Computed values

r²SCAN with hybrid band edges gives the interface between a-Sc2O3 and GaN (remark: a learned potential made the glass; this method failed a lab check: barrier for electrons) a ΔE_c (insulator relative to the semiconductor) of 1.55 eV. In the lab, the interface of GaN with Sc2O3 shows a conduction band offset of 2.1 eV (Sc2O3's edge is the higher, plasma-enhanced MBE film, XPS).
r²SCAN+rVV10 with HSE06 band edges predicts that a cubic Co2MnSi (111)/cubic HgF2 (111) Schottky contact (remark: this method failed a lab check: a barrier's change between two metals on one substrate) has an n-type barrier height of -0.166 eV and a p-type barrier height of 2.65 eV.
r²SCAN+rVV10 with HSE06 band edges gives a hexagonal Hf (0001)/tetragonal BaSrTi2O6 (100) [perovskite (110)] Schottky contact (remark: this method failed a lab check: a barrier's change between two metals on one substrate) an n-type barrier height of 0.0316 eV and a p-type barrier height of 3.27 eV.
r²SCAN+rVV10 with HSE06 band edges gives a cubic LaH2 (111)/B1 MgO (100) Schottky contact (remark: this method failed a lab check: a barrier's change between two metals on one substrate) an n-type barrier height of 2.35 eV and a p-type barrier height of 4.34 eV.
r²SCAN with HSE06 band edges predicts that an Ir contact on Ga2AsP (110) (remark: this method failed a lab check: a barrier's change between two contacts on one III–V crystal; this method failed a lab check: a barrier's change between two nitrides or other such compounds on Si or Ge) has an n-type barrier height of 1.19 eV and a p-type barrier height of 0.613 eV.
r²SCAN+rVV10 with HSE06 band edges predicts that a monoclinic MoTe2 (001)/cubic ZnTe (100) Schottky contact, lattice match 2 (remark: this method failed a lab check: a barrier's change between two metals on one substrate) has an n-type barrier height of 2.09 eV and a p-type barrier height of -0.0543 eV.
r²SCAN+rVV10 with HSE06 band edges predicts that a hexagonal TaB2 (10-11)/B1 MgO (100) Schottky contact (remark: this method failed a lab check: a barrier's change between two metals on one substrate) has an n-type barrier height of 3.14 eV and a p-type barrier height of 3.56 eV.
r²SCAN+rVV10 with HSE06 band edges gives single-layer ZrSe2 supported on IrO2 (110) (remark: this method failed a lab check: a barrier's change between two contacts, against spectra) an n-type barrier height of 0.674 eV and a p-type barrier height of 0.368 eV.
r²SCAN+rVV10 with HSE06 band edges predicts that a rhombohedral HgIn (01-12)/antifluorite K2Te (111) Schottky contact (remark: this method failed a lab check: a barrier's change between two metals on one substrate) has an n-type barrier height of 0.940 eV and a p-type barrier height of 1.84 eV.
r²SCAN+rVV10 with HSE06 band edges gives single-layer GaTe supported on VSe2 (remark: this method failed a lab check: a barrier's change between two contacts, against spectra) an n-type barrier height of 1.42 eV and a p-type barrier height of 0.705 eV.
r²SCAN+rVV10 with HSE06 band edges gives a fcc Cu (110)/antifluorite K2Te (110) Schottky contact, lattice match 3 (remark: this method failed a lab check: a barrier's change between two metals on one substrate) an n-type barrier height of 0.539 eV and a p-type barrier height of 2.24 eV.
r²SCAN with HSE06 band edges predicts that a Lu contact on AlAs (001) (remark: this method failed a lab check: a barrier's change between two contacts on one III–V crystal; this method failed a lab check: a barrier's change between two nitrides or other such compounds on Si or Ge) has an n-type barrier height of 0.330 eV and a p-type barrier height of 1.66 eV.
r²SCAN+rVV10 with HSE06 band edges gives single-layer MoSe2 supported on Nb2CS2 (remark: this method failed a lab check: a barrier's change between two contacts, against spectra) an n-type barrier height of 1.66 eV and a p-type barrier height of 0.147 eV.
r²SCAN+rVV10 with HSE06 band edges gives P63/mmc Co(10-11) on Pmc21 AlGaN2(010) [wurtzite (10-10)] (remark: this method failed a lab check: a barrier's change between two metals on one substrate) an n-type barrier height of 1.94 eV and a p-type barrier height of 2.44 eV.
r²SCAN+rVV10 with HSE06 band edges predicts that an orthorhombic CaAg (001)/cubic BAs (111)A Schottky contact, lattice match 3 (remark: this method failed a lab check: a barrier's change between two metals on one substrate) has an n-type barrier height of 1.24 eV and a p-type barrier height of 0.514 eV.
r²SCAN with HSE06 band edges gives a NbSi2 contact on CdSe (10-10) (remark: this method failed a lab check: a barrier's change between two contacts on one III–V crystal; this method failed a lab check: a barrier's change between two nitrides or other such compounds on Si or Ge) an n-type barrier height of 0.245 eV and a p-type barrier height of 1.17 eV.